{"compound": "Ga1 Li2", "space_group": "Cmcm, #63", "system": "Zn on the Ga site, 1/12 substitution", "method": "GGA-PBEsol", "lattice parameter a [angstrom]": 4.505, "lattice constant b [angstrom]": 9.425, "lattice parameter c [angstrom]": 4.327, "mean distance between the dopant and its 14 nearest neighbours [angstrom]": 2.892, "ΔV_atom/V_atom [%]": -0.012}
{"compound": "vacancy-ordered double perovskite rubidium hexabromoplatinate", "space_group": "Fm-3m, #225", "method": "GGA-PBE", "lattice parameter a [angstrom]": 10.75, "lab value": "a = 10.41 Å (K2PtCl6 type, cubic, X-ray powder diffraction)"}